Relaxed structures from a DFT study of Fe on Al's site at the perfect basal screw dislocation in AlN (P63mc)

They can include metastable forms and reference structures, such as a clean host or a free molecule. Learned potentials proposed many of the starting structures, and made any amorphous part.

The defect in the dipole's cell (Al287FeN288, charge -2, net moment 3 μB), relaxed in r2SCAN:
576
Lattice="16.2484 -14.9327 1.5532 16.1962 14.9327 -1.5536 0 0 12.4276" pbc="T T T"
N 22.714 7.202 -0.698
Al 10.129 7.75 -0.589
Al 20.928 7.765 -0.493
N 20.929 9.671 -0.464
N 20.924 4.731 -0.395
Al 11.94 5.274 -0.382
N 11.926 7.166 -0.434
N 17.316 7.188 -0.369
Al 15.524 7.769 -0.36
N 15.524 9.664 -0.362
Al 11.927 10.24 -0.446
Al 17.319 10.253 -0.359
Al 20.997 2.82 -0.257
N 15.529 4.692 -0.279
Al 17.325 5.291 -0.293
N 17.317 12.15 -0.292
Al 15.522 12.74 -0.267
N 11.925 2.183 -0.158
N 17.307 2.206 -0.114
Al 15.528 2.793 -0.125
N 15.565 -0.294 0.128
Al 17.358 0.31 0.111
N 20.982 -0.276 0.21
Al 11.962 0.281 0.162
N 25.498 2.13 0.197
N 3.772 2.192 0.182
Al 29.043 2.789 0.161
N 17.362 -2.779 0.306
Al 15.572 -2.191 0.273
Al 22.757 0.477 0.277
N 11.97 -2.799 0.356
Al 20.99 -2.165 0.418
N 10.202 -0.317 0.351
Al 10.18 -2.206 0.498
Al 7.441 2.777 0.521
N 10.172 -5.266 0.609
N 7.438 4.671 0.588
Al 25.412 5.253 0.56
Al 22.764 -4.678 0.654
N 22.758 -2.797 0.654
Al 23.64 7.721 0.85
N 26.385 -5.295 0.944
Al 6.535 -4.693 0.922
N 23.64 4.798 0.916
N 6.521 -2.784 0.954
Al 9.224 5.259 0.959
N 9.214 7.154 0.95
Al 26.388 -2.2 1.072
Fe 23.482 2.634 1.135
N 20.014 7.19 1.082
Al 12.83 7.76 1.127
N 12.833 9.65 1.115
Al 20.02 10.247 1.108
N 28.186 -2.807 1.199
Al 4.73 -2.212 1.166
N 26.422 -0.332 1.226
N 9.176 2.175 1.24
N 12.843 4.68 1.199
Al 20.029 5.284 1.165
N 14.624 7.175 1.195
Al 18.224 7.768 1.174
N 18.221 9.667 1.185
Al 14.623 10.251 1.193
Al 6.481 0.31 1.301
N 18.223 4.704 1.264
Al 14.635 5.279 1.26
N 14.626 12.145 1.271
Al 18.22 12.735 1.269
N 4.719 -0.311 1.369
N 31.775 -0.295 1.43
Al 28.158 0.301 1.395
N 14.622 2.194 1.445
N 19.997 2.206 1.361
Al 12.838 2.786 1.381
Al 18.23 2.8 1.406
Al 1.113 0.298 1.456
N 14.651 -12.734 1.66
Al 18.239 -12.139 1.693
N 12.879 -0.306 1.731
N 18.263 -0.29 1.689
Al 14.66 0.294 1.662
Al 20.065 0.323 1.71
N 28.131 2.199 1.7
N 18.259 -10.241 1.837
Al 14.661 -9.654 1.84
N 14.668 -2.788 1.842
Al 4.681 2.798 1.778
Al 26.282 2.775 1.799
N 12.876 -10.243 1.891
Al 20.049 -9.646 1.931
N 14.665 -7.755 1.91
Al 18.26 -7.162 1.936
N 18.264 -5.27 1.931
Al 14.668 -4.684 1.917
Al 12.876 -2.202 1.883
Al 18.273 -2.185 1.85
Al 9.224 0.26 1.897
N 6.434 2.164 1.939
N 20.052 -7.756 2.028
Al 12.866 -7.174 1.975
N 12.875 -5.276 1.992
Al 20.063 -4.677 2.01
N 20.055 -2.79 1.958
N 9.255 -7.749 2.138
N 9.24 -2.787 2.094
N 23.762 -0.362 2.11
N 26.364 4.677 2.066
Al 6.505 5.261 2.131
N 23.677 -5.288 2.232
Al 9.247 -4.697 2.18
Al 23.69 -2.204 2.229
Al 23.669 -7.181 2.252
N 7.455 -5.279 2.448
N 22.713 7.185 2.443
Al 25.474 -4.699 2.485
Al 7.455 -2.205 2.495
Al 22.731 5.258 2.481
Al 10.129 7.75 2.521
N 25.477 -2.822 2.583
N 10.154 4.67 2.559
Al 20.929 7.761 2.618
N 20.93 9.667 2.643
N 3.815 -2.786 2.72
N 7.503 -0.307 2.707
N 20.92 4.71 2.728
Al 11.94 5.273 2.725
N 11.926 7.166 2.674
N 17.317 7.184 2.737
Al 15.525 7.767 2.747
N 15.525 9.662 2.745
Al 11.926 10.24 2.661
Al 17.32 10.252 2.747
Al 29.077 -2.194 2.778
Al 25.43 0.267 2.782
Al 10.151 2.785 2.782
N 15.531 4.69 2.828
Al 17.328 5.285 2.81
N 17.317 12.15 2.815
Al 15.523 12.74 2.839
N 29.091 -0.301 2.931
N 22.557 2.087 2.902
N 11.926 2.183 2.949
Al 20.89 2.8 2.894
N 2.023 -0.298 2.982
Al 3.805 0.3 2.971
Al 30.862 0.299 3.001
N 17.313 2.203 2.991
Al 15.531 2.791 2.979
N 17.341 -12.736 3.222
Al 15.547 -12.141 3.229
N 15.565 -0.295 3.234
Al 17.358 0.306 3.214
N 20.922 -0.336 3.333
Al 11.963 0.281 3.268
N 3.773 2.192 3.288
Al 29.039 2.792 3.257
N 15.567 -10.243 3.378
Al 17.355 -9.649 3.398
N 17.362 -2.782 3.412
Al 15.572 -2.192 3.379
Al 22.694 0.29 3.445
N 25.401 2.177 3.422
N 20.957 -10.238 3.485
Al 11.947 -9.666 3.467
N 11.959 -7.758 3.533
N 17.359 -7.754 3.48
Al 15.564 -7.166 3.465
N 15.57 -5.27 3.471
Al 17.365 -4.675 3.475
N 11.97 -2.8 3.463
Al 20.959 -2.209 3.524
N 10.203 -0.317 3.457
Al 20.961 -7.168 3.6
N 20.965 -5.276 3.587
Al 11.965 -4.696 3.551
Al 10.18 -2.206 3.603
Al 7.442 2.778 3.628
Al 10.157 -7.179 3.68
N 10.17 -5.272 3.718
N 7.439 4.672 3.695
Al 25.436 5.259 3.662
N 22.753 -7.776 3.78
Al 22.763 -4.682 3.764
N 22.747 -2.799 3.766
Al 6.535 -4.692 4.023
N 23.656 4.689 4.048
Al 23.64 7.757 3.957
N 26.385 -5.294 4.057
N 6.521 -2.784 4.059
Al 23.654 2.778 4.149
Al 9.224 5.261 4.066
N 9.213 7.156 4.058
Al 26.389 -2.199 4.172
N 20.011 7.191 4.191
Al 12.83 7.762 4.234
N 12.833 9.653 4.223
Al 20.021 10.247 4.213
N 28.183 -2.804 4.307
Al 4.73 -2.211 4.272
N 26.42 -0.319 4.328
N 9.177 2.175 4.347
N 12.843 4.68 4.306
Al 20.02 5.291 4.276
N 14.624 7.175 4.301
Al 18.221 7.769 4.281
N 18.222 9.668 4.292
Al 14.623 10.251 4.3
Al 6.481 0.311 4.407
N 18.219 4.704 4.375
Al 14.635 5.279 4.366
N 14.626 12.145 4.378
Al 18.221 12.735 4.375
N 4.72 -0.311 4.475
N 31.776 -0.295 4.536
Al 28.169 0.292 4.499
N 19.963 2.203 4.504
Al 12.839 2.786 4.488
Al 18.206 2.802 4.529
Al 1.115 0.299 4.561
N 14.624 2.194 4.551
N 14.647 -12.734 4.764
Al 18.24 -12.138 4.799
N 12.878 -0.306 4.837
N 18.244 -0.294 4.804
Al 14.66 0.294 4.769
Al 20.033 0.316 4.825
N 28.156 2.194 4.808
N 18.259 -10.24 4.944
Al 14.659 -9.653 4.944
N 14.669 -2.787 4.948
Al 4.682 2.799 4.884
N 12.871 -10.242 4.997
Al 20.049 -9.644 5.038
N 14.664 -7.755 5.017
Al 18.259 -7.161 5.043
N 18.263 -5.269 5.039
Al 14.668 -4.683 5.023
Al 12.875 -2.202 4.988
Al 18.263 -2.187 4.962
Al 9.224 0.26 5.003
N 6.435 2.164 5.046
Al 26.371 2.8 4.95
N 20.052 -7.753 5.136
Al 12.865 -7.172 5.077
N 12.875 -5.275 5.097
Al 20.061 -4.677 5.126
N 20.047 -2.789 5.084
N 9.241 -2.782 5.2
N 23.718 -0.304 5.173
N 26.381 4.695 5.177
Al 6.505 5.263 5.238
N 9.241 -7.758 5.251
N 23.676 -5.281 5.342
Al 9.251 -4.687 5.285
Al 23.677 -2.182 5.329
Al 23.669 -7.176 5.361
N 22.722 7.183 5.537
N 7.457 -5.264 5.556
Al 25.469 -4.685 5.591
Al 7.455 -2.202 5.6
Al 22.726 5.275 5.606
Al 10.127 7.757 5.627
N 25.464 -2.796 5.685
N 10.153 4.67 5.666
Al 20.93 7.765 5.723
N 20.934 9.669 5.749
N 3.816 -2.787 5.827
N 7.503 -0.305 5.813
N 22.656 2.189 5.841
N 20.925 4.717 5.831
Al 11.939 5.276 5.832
N 11.923 7.169 5.78
N 17.316 7.186 5.844
Al 11.924 10.245 5.768
Al 29.078 -2.194 5.886
Al 25.436 0.29 5.874
Al 10.151 2.785 5.889
N 15.528 4.691 5.936
Al 17.323 5.289 5.92
Al 15.524 7.769 5.854
N 15.526 9.664 5.852
Al 17.32 10.254 5.853
N 17.319 12.15 5.921
Al 15.524 12.74 5.946
N 29.093 -0.301 6.037
Al 20.908 2.809 5.993
N 2.024 -0.298 6.088
Al 3.806 0.302 6.077
Al 30.867 0.298 6.108
N 11.925 2.183 6.055
N 17.303 2.205 6.108
Al 15.524 2.793 6.09
N 17.342 -12.736 6.327
Al 15.55 -12.14 6.332
N 15.56 -0.295 6.344
Al 17.349 0.308 6.329
N 20.944 -0.29 6.439
Al 11.963 0.282 6.375
N 3.774 2.193 6.394
Al 29.062 2.796 6.368
N 15.567 -10.241 6.482
Al 17.356 -9.647 6.504
N 17.359 -2.779 6.525
Al 15.568 -2.191 6.488
N 25.41 2.208 6.498
N 20.958 -10.237 6.591
Al 11.966 -9.649 6.575
N 17.359 -7.752 6.587
N 11.961 -7.748 6.639
Al 15.564 -7.163 6.571
N 15.57 -5.268 6.578
Al 17.365 -4.673 6.584
N 11.97 -2.799 6.569
Al 20.966 -2.181 6.635
N 10.203 -0.315 6.564
Al 22.71 0.358 6.572
Al 20.963 -7.163 6.709
N 20.969 -5.269 6.697
Al 11.967 -4.693 6.657
Al 10.181 -2.202 6.71
Al 7.441 2.778 6.735
Al 10.159 -7.171 6.786
N 10.17 -5.268 6.821
N 7.438 4.672 6.801
Al 25.452 5.285 6.776
N 22.753 -7.774 6.887
Al 22.764 -4.665 6.872
N 22.751 -2.773 6.871
Al 6.535 -4.68 7.132
N 23.671 4.726 7.144
Al 23.644 7.764 7.063
N 26.381 -5.283 7.161
N 6.521 -2.777 7.166
Al 23.664 2.826 7.223
Al 9.223 5.262 7.172
N 9.212 7.158 7.163
Al 26.384 -2.185 7.279
N 20.012 7.196 7.294
Al 12.828 7.764 7.34
N 12.832 9.655 7.327
Al 20.021 10.249 7.321
N 28.178 -2.798 7.413
Al 4.729 -2.208 7.38
N 26.411 -0.301 7.421
N 12.84 4.682 7.412
Al 20.018 5.297 7.384
N 14.622 7.177 7.408
Al 18.221 7.772 7.387
N 18.222 9.67 7.398
Al 14.623 10.252 7.406
Al 6.481 0.313 7.514
N 9.176 2.176 7.454
N 18.22 4.707 7.48
Al 14.631 5.282 7.473
N 14.627 12.146 7.483
Al 18.221 12.736 7.483
N 4.719 -0.308 7.582
N 31.78 -0.295 7.642
Al 28.169 0.296 7.605
N 19.987 2.219 7.595
Al 12.835 2.788 7.596
Al 18.215 2.805 7.634
Al 1.117 0.299 7.668
N 14.618 2.195 7.66
N 14.658 -12.734 7.87
Al 18.242 -12.137 7.904
N 12.877 -0.305 7.945
N 18.254 -0.285 7.911
Al 14.658 0.296 7.878
Al 20.045 0.333 7.944
N 28.163 2.198 7.905
N 18.26 -10.239 8.049
Al 4.681 2.799 7.991
N 12.88 -10.238 8.102
Al 14.667 -9.649 8.051
Al 20.05 -9.643 8.144
N 14.666 -7.751 8.123
Al 18.261 -7.157 8.15
N 18.267 -5.263 8.146
Al 14.669 -4.68 8.131
N 14.668 -2.785 8.057
Al 12.875 -2.201 8.096
Al 18.267 -2.18 8.071
Al 9.224 0.261 8.111
Al 26.381 2.808 8.052
N 20.053 -7.753 8.242
Al 12.869 -7.165 8.185
N 12.876 -5.271 8.204
Al 20.065 -4.665 8.235
N 20.055 -2.771 8.191
N 6.434 2.165 8.152
N 9.241 -2.779 8.306
N 23.706 -0.265 8.286
N 26.39 4.703 8.279
Al 6.505 5.263 8.344
N 9.248 -7.742 8.357
N 23.676 -5.278 8.445
Al 9.252 -4.684 8.391
Al 23.671 -2.15 8.447
Al 23.668 -7.173 8.467
N 22.722 7.196 8.636
N 7.458 -5.26 8.659
Al 25.466 -4.674 8.697
Al 7.456 -2.199 8.708
Al 22.729 5.29 8.711
Al 10.127 7.757 8.731
N 25.459 -2.783 8.791
N 22.682 2.246 8.816
N 10.153 4.67 8.772
Al 20.928 7.768 8.832
N 3.816 -2.785 8.933
N 7.503 -0.303 8.92
N 20.926 4.736 8.935
Al 11.938 5.276 8.939
N 11.924 7.169 8.887
N 17.314 7.189 8.948
N 20.933 9.671 8.856
Al 11.925 10.245 8.874
Al 29.079 -2.192 8.993
Al 25.436 0.296 8.99
Al 10.15 2.786 8.996
N 15.527 4.693 9.04
Al 17.321 5.292 9.025
Al 15.522 7.77 8.96
N 15.524 9.665 8.958
Al 17.319 10.254 8.961
N 17.317 12.151 9.028
N 29.098 -0.299 9.138
Al 20.927 2.829 9.097
Al 15.522 12.741 9.054
N 2.023 -0.297 9.196
Al 3.805 0.303 9.185
Al 30.87 0.3 9.213
N 11.924 2.184 9.163
N 17.302 2.209 9.208
Al 15.524 2.795 9.194
N 17.347 -12.736 9.433
Al 15.558 -12.138 9.439
Al 17.355 0.314 9.437
N 15.564 -0.293 9.45
N 20.964 -0.266 9.546
Al 11.962 0.282 9.483
N 3.773 2.193 9.502
Al 29.071 2.8 9.47
N 15.571 -10.24 9.589
Al 17.359 -9.646 9.611
N 17.362 -2.776 9.631
Al 15.571 -2.189 9.595
N 25.423 2.209 9.57
N 20.957 -10.238 9.697
Al 11.974 -9.643 9.683
N 17.361 -7.751 9.693
N 11.965 -7.743 9.744
Al 15.567 -7.161 9.679
N 15.572 -5.266 9.685
Al 17.367 -4.67 9.692
N 11.97 -2.797 9.677
Al 20.977 -2.159 9.747
N 10.202 -0.315 9.671
Al 22.723 0.442 9.741
Al 20.963 -7.164 9.815
N 20.969 -5.271 9.802
Al 11.969 -4.69 9.765
Al 10.181 -2.203 9.818
Al 7.441 2.777 9.842
Al 10.165 -7.163 9.896
N 10.172 -5.262 9.927
N 7.438 4.671 9.908
Al 25.46 5.292 9.886
N 22.753 -7.775 9.992
Al 22.763 -4.666 9.976
N 22.752 -2.779 9.975
Al 6.535 -4.68 10.239
N 23.68 4.749 10.233
Al 23.644 7.764 10.17
N 26.383 -5.284 10.262
N 6.521 -2.776 10.273
Al 23.682 2.857 10.26
Al 9.223 5.261 10.278
N 9.213 7.156 10.269
Al 26.389 -2.184 10.388
N 20.007 7.198 10.399
Al 12.829 7.762 10.447
N 12.833 9.652 10.434
Al 20.02 10.248 10.428
N 28.183 -2.8 10.519
Al 4.729 -2.208 10.487
N 26.432 -0.308 10.516
N 12.842 4.681 10.519
Al 20.016 5.297 10.491
N 14.623 7.177 10.515
Al 18.219 7.772 10.494
N 18.22 9.67 10.505
Al 14.622 10.253 10.513
Al 6.481 0.312 10.622
N 9.175 2.175 10.561
N 18.213 4.715 10.584
Al 14.633 5.281 10.58
N 14.626 12.147 10.591
Al 18.22 12.736 10.59
N 4.718 -0.309 10.689
Al 28.178 0.301 10.708
N 19.965 2.236 10.683
Al 12.837 2.787 10.702
Al 18.212 2.814 10.735
N 31.776 -0.294 10.751
Al 1.114 0.299 10.777
N 14.621 2.196 10.767
N 14.666 -12.733 10.973
Al 18.24 -12.138 11.013
N 18.262 -0.283 11.015
Al 14.66 0.296 10.985
Al 20.056 0.358 11.046
N 28.183 2.199 10.996
N 12.878 -0.305 11.052
Al 4.681 2.798 11.099
N 12.884 -10.234 11.207
N 18.259 -10.24 11.157
Al 14.669 -9.648 11.159
N 14.669 -7.751 11.23
Al 14.669 -4.681 11.238
N 14.668 -2.786 11.163
Al 12.876 -2.201 11.204
Al 18.275 -2.177 11.176
Al 9.224 0.259 11.219
Al 26.386 2.785 11.151
Al 20.05 -9.646 11.251
N 20.052 -7.756 11.348
Al 12.87 -7.167 11.294
Al 18.262 -7.158 11.257
N 12.876 -5.272 11.311
N 18.268 -5.264 11.253
Al 20.066 -4.665 11.338
N 20.06 -2.772 11.293
N 6.434 2.164 11.26
N 9.241 -2.78 11.414
N 23.769 -0.329 11.365
N 26.387 4.693 11.383
N 9.252 -7.735 11.46
N 23.679 -5.283 11.549
Al 9.253 -4.685 11.5
Al 6.505 5.261 11.451
Al 23.669 -7.176 11.572
Al 23.689 -2.179 11.553
N 22.619 2.125 11.615
N 7.459 -5.258 11.764
Al 25.472 -4.686 11.804
Al 7.455 -2.204 11.817
Al 22.732 5.278 11.822
N 25.476 -2.804 11.899
N 10.153 4.67 11.879
N 3.815 -2.785 12.04
N 7.502 -0.306 12.028
Al 29.076 -2.192 12.102
Al 25.462 0.299 12.094
Al 10.151 2.785 12.103
N 2.022 -0.298 12.304
N 29.09 -0.298 12.252
Al 3.804 0.301 12.293
Al 30.863 0.299 12.324
N 17.343 -12.736 12.543
Al 15.551 -12.141 12.551
N 15.568 -10.242 12.698
Al 17.357 -9.648 12.719
N 20.957 -10.239 12.805
Al 11.966 -9.652 12.792
N 17.36 -7.753 12.8
Al 15.565 -7.164 12.787
N 15.571 -5.269 12.792
Al 17.366 -4.672 12.796
N 11.966 -7.749 12.851
Al 20.962 -7.169 12.92
N 20.969 -5.28 12.905
Al 11.967 -4.694 12.873
Al 10.164 -7.171 13.008
N 22.754 -7.777 13.098
